Simulation summary

BaGaPdSr(11-20) surface in #160, 8.9 Å film by N12-SX => DOS within ~0.2 eV of E_F 0.654 states/eV per atom
LaLuO8W2 in #5 by BEEF-vdW (remark: doubtful: it includes the strain energy of another functional's geometry) => formation energy per atom -2.7 eV/atom
AsC2PTi4 in #187, neutral Ti vacancy (site 2 of 2), 32-atom cell, from the pure elements by r2SCAN+D3(BJ) => E_form 5.1 eV
O2Zr(110) surface in #29, 3.6 Å film by r2SCAN+D3(BJ)-ATM => valence band maximum below the vacuum level 6.1 eV
Mg6Sr2Zn3 in #157, neutral Sr vacancy, 33-atom cell by r2SCAN => average outward displacement of the defect's nearest neighbors 0.001 Å, largest displacement magnitude among host-lattice atoms 0.294 Å
Cs2H6MnNa(11-20) surface in #164, 9.3 Å film by HSE06 => specific surface energy 0.2 J/m^2
IrRuSi2Sr(100) surface in #119, 10.4 Å film by HSE06 => calculated band gap E_g 0.0 eV
Y2NiF8 in C2/m, (110) surface, 11.0 Å film by HSE06 => magnetic moment per atom 0.2 μ_B/atom
Al2C4Mo3Nb3 in #156, neutral Al self-interstitial, 48-atom cell by SCAN (remark: doubtful: the cells may differ in a second way, such as a distortion that only some of them made, so their differences needn't come from the stated change) => DOS within ~0.4 eV of E_F 0.506 states/eV per atom
AlBiO3, (001)-oriented film, about 10 Å thick (on the ordered crystal's own axes), with Ga for the outermost Bi by LDA => EA 4.0 eV
MoRhZr2 in #123, neutral Rh vacancy, 32-atom cell by r2SCAN => average outward displacement of the defect's nearest neighbors -0.022 Å, largest displacement magnitude among host-lattice atoms 0.022 Å
GaInPt4Y2(10-10) surface in #164, 11.5 Å film by r2SCAN+D3(BJ) => specific surface energy 2.0 J/m^2
BaSrLa2F10 in I4/mmm by B3LYP => calculated band gap E_g 8.2 eV
CuFePd2 in #123 by PBEsol => speed of sound (longitudinal, polycrystalline) 5.139 km s⁻¹, polycrystalline shear wave velocity 2.553 km s⁻¹, θ_D from the mean sound velocity 361.7 K
AgAl in P4/mmm, (100) surface, 4.3 Å film by r2SCAN+SOC (remark: doubtful) => workfunction 4.2 eV
BaCu3O4 in #65, Li on the Cu site (site 1 of 2), 16.7% Li by r2SCAN+D4 => net magnetic moment of the simulation cell (spin only) 2 μB, maximum atom-resolved spin moment 0.579 μB